Computed values

## gaseous Ni(CO)(PF3)⁻, doublet, anion of: carbonyl(trifluorophosphine)nickel
ωB97X-D3(BJ) results
Ni-C distance: 1.771 Å
Ni-P distance: 2.009 Å
C-Ni-P angle: 164 degrees

## gaseous Ni(CO)3(PF3)
PBE0-D3(BJ) results
Ni-C distance (centre to ligand): 1.799 Å
Ni-P distance (centre to ligand): 2.098 Å
intrinsic atomic orbital charge on the central Ni: 0.56 e
Bader charge on the central Ni: 0.35 e